Calculated properties

With PBEsol on r2SCAN+rVV10 geometries, we obtain for a vacuum-separated HfO$_2$ (111) slab containing 6 cation planes and constructed from the non-centrosymmetric orthorhombic structure (space group Pca2_1) (P along c, +P face capped with 1 OH⁻ and −P face with 1 H⁺, 2 Al substituting Hf plus 1 O vacancy per 45 Å² cell, dopants in the top cation layer of the −P face) (remark: not checked against measurements; includes a lasting rearrangement of the host; sensitive to the arrangement of H) a change on doping in the vacuum-level step (polarization's positive face minus polarization's negative face) of -0.91 eV.